Within CCSD(T)//ωB97X-D3(BJ), the gas-phase dissociative ionization e⁻ + BMe(OH)2 → B(OH)2⁺ + CH3 + 2 e⁻ (remark: not checked against measurements) is found to have a minimum energy thermochemically required for the reaction at 0 K of 11.29 eV. Within RPBE//rev-vdW-DF2, the elementary step CH3O* → HCHO* + H* on Si-terminated MoSi2(10-11) (hexagonal phase) (remark: not checked against measurements) is found to have a reaction energy E_rxn, non-interacting separate adsorbates of 0.08 eV. Within harmonic transition-state theory on rev-vdW-DF2, *CH3O → *HCHO + *H on theta-CuAl2(001) (Al-terminated) (remark: this method missed its lab check on barriers) is found to have a log10 k_fwd (s⁻¹) at 200 °C of -3.4, a log10 k_fwd (s⁻¹) at 300 °C of -0.8, a log10 k_fwd (s⁻¹) at 400 °C of 1.0 and a log10(k_rev/s⁻¹) at 300 °C, per site at unit coverages of 0.7. Within hybrid DFT (HSE06), NiZr2P2 (P63/mmc, #194) (geometry optimized at the r²SCAN level) is found to have an a-axis ρ₀λ figure of merit in the constant-mean-free-path approximation of 42.8 ×10⁻¹⁶ Ω m², a resistivity–mean free path product for transport along c, constant-λ approximation of 43.6 ×10⁻¹⁶ Ω m² and a resistivity scaling figure of merit ρλ (constant-λ approximation, from orientation-averaged σ) of 43.1 ×10⁻¹⁶ Ω m². Within r²SCAN+rVV10, the reaction In-O-H* + HfCl4 → In-O-HfCl3* + HCl (next cycle's ligand exchange; following O-H* + InMe3 → O-InMe2* + CH4 and then O-InMe2* + H2O → O-InMe(OH)* + CH4 and then O-InMe(OH)* + H2O → O-In(OH)2* + CH4; the grafted In is bonded to one O and one OH of the surface) on OH-terminated α-cristobalite SiO2(101), 4.9 single SiOH/nm² (1.63 nm² surface cell) is found to have a ΔZPE‡ (transition state minus adsorbed state) of -0.12 eV, a zero-point energy correction to the transition-state energy relative to the separated reactants of -0.08 eV, a ΔZPE_ads before reaction of 0.04 eV and a ZPE correction to the reaction energy, separated reactants → separated products of -0.11 eV. Within ωB97M-V//ωB97X-D3(BJ), the gas-phase dissociative ionization e⁻ + InMe2(SH) → InMe2 + SH⁺ + 2 e⁻ (remark: not checked against measurements) is found to have a minimum energy thermochemically required for the reaction at 0 K of 13.81 eV. An O atom (bonded to 3 In and 1 Ga; 3.10 Å from the defect) at an O vacancy holding two H (charge 0; as two H on metals; the missing O was bonded to 2 In and 1 Zn; nearest metals In at 2.0 Å, In at 2.1 Å, Zn at 2.2 Å, Ga at 2.9 Å and Zn at 3.3 Å) in a-InGaZnO4 (cooling rate 3 K/ps) was studied in DFT (r2SCAN) (remark: not checked against measurements; a learned potential made the glass; with the core hole its sign may differ), where its initial-state oxygen 1s core-electron binding energy minus its mean value in the film without defects equals 0.27 eV and its O 1s binding energy shift in the initial-state approximation, relative to the same atom without the defect equals 0.02 eV. Within HSE06 on r²SCAN geometries, an O vacancy (charge +1; the missing O was bonded to 1 In and 3 Zn; nearest metals Zn at 1.6 Å, In at 2.1 Å, Zn at 2.1 Å, Zn at 2.5 Å and Zn at 3.1 Å) in a-In-Zn-O (cation ratio In:Zn = 1:3) (remark: not checked against measurements; a learned potential made the glass; it may ionize in a larger cell; this form is never the stable one in HSE06) is found to have a root-mean-square width of the entire electron spin resonance spectrum arising from indium, gallium and hydrogen hyperfine interactions of 36.9 mT, an rms width of the whole ESR spectrum from In, Ga and H hyperfine coupling with the dominant nucleus omitted of 18.4 mT and a participation ratio P of the spin distribution (~150-atom cell, whole cell = 1) of 0.084. the electron-induced loss of a singly charged fluorine cation from gas-phase TiF(NH2) leaving neutral Ti(NH2) and 2 free electrons was studied in ωB97M-V//ωB97X-D3(BJ) (remark: not checked against measurements), where its minimum energy thermochemically required for the reaction at 0 K equals 23.90 eV. The reaction Al* + BCl3(g) → [1 B in Al's place]* + AlCl3(g) at a top Al atom (originally bonded to 3 O) on amorphous Al2O3 with an unpassivated surface (1.11 nm² surface cell) was studied in HSE06-D3(BJ)//r²SCAN+rVV10 (remark: not checked against measurements; one patch of a glass that a learned potential made), where its ΔE of the conversion reaction equals -1.34 eV. Within hybrid DFT (HSE06), the O_i–H_i center in beta-Ga2O3 (ground-state configuration in each charge state) (remark: the pair may not be bound; the supercell may bias an open shell's anisotropy; not checked against measurements) is found to have a formation energy relative to the unstrained crystal at -1.5% hydrostatic volume strain, charge +2, Fermi energy at the valence band edge of 210 meV, a formation energy relative to the unstrained crystal at +1.5% hydrostatic volume strain, charge +2, Fermi energy at the valence band edge of -208 meV, a formation energy at -2% (001) biaxial strain relative to the unstrained crystal, charge state +2, Fermi level at the valence band maximum of 405 meV, a formation energy at +2% (001) biaxial strain relative to the unstrained crystal, charge state +2, Fermi level at the valence band maximum of -146 meV, a ΔE^f (q = +2, EF = Ev, σ ∥ [100], ε = -1%) of 34 meV and a ΔE^f (q = +2, EF = Ev, σ ∥ [100], ε = +1%) of -28 meV. Within harmonic transition-state theory on rev-vdW-DF2, H–H bond cleavage (H2* → 2 H*) on Mo(110) at a Cp precoverage of 1.7 per nm² (surface cell area 1.75 nm²) (remark: this method missed its lab check on clean surfaces' barriers) is found to have a log10 k_fwd (s⁻¹) at 200 °C of 13.0, a log10 k_fwd (s⁻¹) at 300 °C of 13.1, a log10 k_fwd (s⁻¹) at 400 °C of 13.1, a log10(k_rev/s⁻¹) at 300 °C, per site at unit coverages of 5.1 and a log10 of the reactive sticking coefficient at 300 °C, neglecting site blocking by the layer of 0.0. the oxidation of the Si–Ge bond in the SiGe cluster model Si(GeH3)(OH)2-GeH3 by Cl2 in aqueous solution (etchant conc. 1 M, single-step oxidation, 3 added explicit H₂O) was studied in ωB97M-V/SMD//B3LYP-D4 (remark: this method missed its lab check; the change with temperature is unreliable; ωB97M-V's barriers for Ge and SiGe are far above those from measured etch rates), where its Gibbs free energy barrier at 80 °C (largest rise from the reactants or any preceding minimum) equals 89.4 kJ/mol and its log₁₀(k_TST/s⁻¹) per bond (80 °C, [etchant] = 1 M) equals -0.4. The reaction PH2C(CH3)3(g) → PHC(CH3)3* + H* (dissociative adsorption) at neighbouring atoms of two dimers in one row (bare Si and bare Si) on bare Si(001)-2×1 surface (2.36 nm² surface cell) was studied in transition-state theory on rev-vdW-DF2//r²SCAN+rVV10 (remark: r2SCAN+rVV10 missed its lab check on barriers; the path was followed in a higher electronic state), where its log10 k_ads→TS (k in s⁻¹) at 400 °C equals 9.9, its log10 k_ads→TS (k in s⁻¹) at 600 °C equals 10.6, its log10 k_ads→TS (k in s⁻¹) at 800 °C equals 11.1 and its log10 k_ads→TS (k in s⁻¹) at 1000 °C equals 11.4. An O atom (bonded to 1 In, 1 Ga and 2 Zn at 1.85 to 2.11 Å) in amorphous InGaZnO_x (In/Ga/Zn molar ratio 3/1/2) (undefected host, quenched structure no. 4) was studied in r²SCAN with semicore states (remark: such values missed their lab check; a learned potential made the glass), where its C_Q (e²qQ/h) of ¹⁷O equals 2.71 MHz. Within DFT (r2SCAN), ML CuInP2S6 (CuInP2S6 prototype) (Pup state at a biaxial strain of -2%, relaxed from a polar geometry) (remark: the same calculation in r2SCAN+rVV10 missed its lab check) is found to have a height of the mobile cation above the layer's middle of 1.394 Å.